[r²SCAN+U] trigonal LiZnFeF6 [P321, trigonal]: density of states effective mass for electrons = 34 m₀, effective DOS Nc (T = 300 K) = 5e+21 cm^-3, energy difference from the first conduction band to the next with the same spin = 0.00 eV, hole effective mass = 10 m₀, m*_DOS,h = 13 m₀, Nv at room temperature = 1.1e+21 cm^-3
[r²SCAN+rVV10] triclinic C22H24CdCl2N8O2S2 [P-1, triclinic]: density of states effective mass for electrons = 8.8 m₀, effective DOS Nc (T = 300 K) = 6.6e+20 cm^-3, energy difference between the first and second conduction bands = 0.02 eV, hole effective mass = 12 m₀, m*_DOS,h = 12 m₀, Nv at room temperature = 1.1e+21 cm^-3
[r²SCAN+rVV10] triclinic C11H18O4 [P-1, triclinic]: density of states effective mass for electrons = 7.9 m₀, effective DOS Nc (T = 300 K) = 5.5e+20 cm^-3, energy difference between the first and second conduction bands = 0.11 eV, hole effective mass = 13 m₀, m*_DOS,h = 13 m₀, Nv at room temperature = 1.1e+21 cm^-3
[r²SCAN] cubic VFeCoBe [F-43m, cubic]: density of states effective mass for electrons = 7.2 m₀, effective DOS Nc (T = 300 K) = 4.8e+20 cm^-3, energy difference between the first and second conduction bands = 0.00 eV, hole effective mass = 0.45 m₀, m*_DOS,h = 1.1 m₀, Nv at room temperature = 3e+19 cm^-3
[r²SCAN+rVV10] monoclinic molybdenyl nitrate [P2_1/c, monoclinic]: density of states effective mass for electrons = 6.4 m₀, effective DOS Nc (T = 300 K) = 4e+20 cm^-3, energy difference between the first and second conduction bands = 0.00 eV, hole effective mass = 4.9 m₀, m*_DOS,h = 8.1 m₀, Nv at room temperature = 5.7e+20 cm^-3
[r²SCAN+rVV10] monoclinic C3H10N2O3 [P2_1/c, monoclinic]: density of states effective mass for electrons = 1.4 m₀, effective DOS Nc (T = 300 K) = 4e+19 cm^-3, energy difference between the first and second conduction bands = 0.61 eV, hole effective mass = 9.1 m₀, m*_DOS,h = 14 m₀, Nv at room temperature = 1.3e+21 cm^-3
[r²SCAN] monoclinic Sc3Np(BO3)4 [C2, monoclinic]: density of states effective mass for electrons = 20 m₀, effective DOS Nc (T = 300 K) = 2.2e+21 cm^-3, energy difference from the first conduction band to the next with the same spin = 0.00 eV, spin splitting between the conduction band edges = 0.48 eV, hole effective mass = 37 m₀, m*_DOS,h = 19 m₀
[r²SCAN+rVV10] orthorhombic K3MoO(SH)S3 [Pmn2_1, orthorhombic]: density of states effective mass for electrons = 2.9 m₀, effective DOS Nc (T = 300 K) = 1.3e+20 cm^-3, energy difference between the first and second conduction bands = 0.00 eV, hole effective mass = 5.8 m₀, m*_DOS,h = 6.3 m₀, Nv at room temperature = 4e+20 cm^-3
[r²SCAN+rVV10] orthorhombic Cs2RbBr3 [Immm, orthorhombic]: density of states effective mass for electrons = 0.38 m₀, effective DOS Nc (T = 300 K) = 5.9e+18 cm^-3, energy difference between the first and second conduction bands = 1.25 eV, hole effective mass = 3.7 m₀, m*_DOS,h = 12 m₀, Nv at room temperature = 1.1e+21 cm^-3
[r²SCAN+rVV10] orthorhombic CsLuMnSe3 [Cmcm, orthorhombic]: density of states effective mass for electrons = 5.4 m₀, effective DOS Nc (T = 300 K) = 3.2e+20 cm^-3, energy difference from the first conduction band to the next with the same spin = 0.00 eV, hole effective mass = 3.7 m₀, m*_DOS,h = 6.2 m₀, Nv at room temperature = 3.9e+20 cm^-3
[r²SCAN+rVV10] orthorhombic trichloroethane [Pnma, orthorhombic]: density of states effective mass for electrons = 2.5 m₀, effective DOS Nc (T = 300 K) = 1e+20 cm^-3, energy difference between the first and second conduction bands = 0.01 eV, hole effective mass = 3.5 m₀, m*_DOS,h = 6.0 m₀, Nv at room temperature = 3.6e+20 cm^-3
[r²SCAN+U] cubic MnPuF6 [Fm-3m, cubic]: density of states effective mass for electrons = 7.8 m₀, effective DOS Nc (T = 300 K) = 5.4e+20 cm^-3, energy difference from the first conduction band to the next with the same spin = 0.05 eV, spin splitting between the conduction band edges = 1.92 eV, m*_DOS,h = 38 m₀, Nv at room temperature = 6e+21 cm^-3